A Ga atom (neighbours O at 1.81, 1.81, 1.86 and 1.88 Å; nearest metal Zn at 2.79 Å; 2.4 Å from the defect) at interstitial H (charge +1; as a hydroxyl; nearest metals Ga at 2.4 Å, In at 2.6 Å, Zn at 2.7 Å, Ga at 2.9 Å and Zn at 3.4 Å) in a-InGaZnO₄ at a low density of 5.24 g/cm³ was studied in DFT (r2SCAN) (remark: such values missed their lab check; a learned potential made the glass), where its quadrupole coupling C_Q of ⁷¹Ga equals 9.9 MHz and its field-gradient asymmetry η equals 0.85.
Within LAK on r2SCAN geometries, a Ga atom (bonded to 5 O at 1.83 to 2.04 Å) in amorphous ternary oxide containing indium and gallium in a mole ratio of 1 to 2 (undefected host, quenched structure no. 3) (remark: such values missed their lab check; a learned potential made the glass) is found to have a quadrupole coupling C_Q of ⁷¹Ga of -19.5 MHz.
Within RPBE//r2SCAN+rVV10, the etch step (*O)Si(OH)3 + H2O(g) + H2O(g) → *OH + H2O(g) + Si(OH)4(g) (H2O breaking the last Si-O back bond, with a second H2O as the proton's relay; once the site has reacted with 2 H2O) on α-quartz SiO2(10-10) with 7.6 vicinal silanols per nm² (1.31 nm² cell) (remark: not checked against measurements; other bonds change too) is found to have a reaction energy (from the separated reactants to the separated products) of 0.07 eV and a reaction energy (from the separated reactants to the adsorbed products, before desorption) of -0.34 eV.
A Ga atom (bonded to 4 O at 1.84 to 1.86 Å) in amorphous ternary oxide containing gallium and zinc in a mole ratio of 1 to 2 (undefected host, quenched structure no. 4) was studied in r2SCAN with semicore states (remark: such values missed their lab check; a learned potential made the glass), where its quadrupole coupling C_Q of ⁷¹Ga equals 11.3 MHz.
The carbon-magnesium pair (CO–MgZr) in monoclinic ZrO₂ (space group P2₁/c, #14) (charge -1, spin 1/2, on the O site with 3 Zr at a mean 2.09 Å, about C1 symmetry, nucleus: Zr with 6 O at 2.05 to 2.29 Å and 1 C at 2.61 Å, 2.61 Å from the atom with the most spin) was studied in PBEsol on HSE06 geometries (remark: this charge is never the stable one; the isotropic part lacks core polarization), where its axial ⁹¹Zr hyperfine coupling b (A∥ = a + 2b) equals -9.04 MHz.
Within DFT (r2SCAN), a complex of added sulfur and a trivalent silicon center (back-bonded to three C) near the interface in SiO₂-covered polar-face 4H-SiC (0.8 Å deep in 4H-SiC, interface 1, Si-face (0001) 4H-SiC/SiO₂) (remark: one site in one model; the site was built around H, so may be tight; a lower structure may be missing; the passivant also bonds to other atoms; its rebonding leaves an atom further out short of a bond; not checked against measurements) is found to have a binding energy (positive if bound) relative to a free S atom (charge 0 before and after) of 2.77 eV.
Mn(C₂O₄)₂(H₂O)₂²⁻ (aq) (octahedral, sextet, ligand bound by 4 carboxyl O; ligand, in any protonation state: oxalate) was studied in ωB97M-V/SMD//B3LYP-D4 with 12 explicit outer waters, where its total intrinsic atomic orbital charge on the outer waters equals -0.44 e.
Within hybrid DFT (HSE06), O on N's site next to Si on Al's site in wurtzite AlN (space group P63mc) (charge +1, spin 1/2, about Cs symmetry, nucleus: Al with 4 N at 1.87 to 1.92 Å, 3.02 Å from the atom with the most spin, mean of 2 alike) (remark: this charge is never the stable one) is found to have a quadrupole coupling eQVzz/h of ²⁷Al of 4.20 MHz, a field-gradient asymmetry η of 0.71, a net spin on the atom (in its Voronoi cell) of 0.013 electrons, a net s spin on the atom (in its PAW sphere) of 0.003 electrons, a net p spin on the atom (in its PAW sphere) of 0.004 electrons and a net d spin on the atom (in its PAW sphere) of 0.002 electrons.